Computed values

r²SCAN predicts that an O atom (neighbours Zn at 1.86 Å (which has 3 O), Zn at 1.90 Å (4 O), In at 2.16 Å (6 O); 2.95 Å from the defect) at an O vacancy holding one H (charge -1; as H on metal; the missing O was bonded to 1 In and 2 Ga; nearest metals Ga at 1.6 Å, Ga at 1.8 Å, In at 2.3 Å, Zn at 3.2 Å and Zn at 3.2 Å) in low-density non-crystalline InGaZnO4 (mass density 4.75 g/cm³) (remark: such values missed their lab check; a learned potential made the glass; metals trap two of the electrons, and in HSE06 such forms are almost never as stable as charge +1) has a quadrupole coupling C_Q of ¹⁷O of -2.19 MHz and a field-gradient asymmetry η of 0.69. HSE06 on r2SCAN geometries gives an O atom (bonded to 2 In and 2 Zn; 3.18 Å from the defect) at interstitial H (charge -1; as a hydroxyl; nearest metals Zn at 2.4 Å, Ga at 2.6 Å, Ga at 2.7 Å, Zn at 3.0 Å and Ga at 3.0 Å) in amorphous InGaZnO_x (In/Ga/Zn molar ratio 1/1/2) (remark: such values missed their lab check; a learned potential made the glass; metals trap two of the electrons, and in HSE06 such forms are almost never as stable as charge +1; the sign means little, as η is near 1) a quadrupole coupling C_Q of ¹⁷O of 2.00 MHz.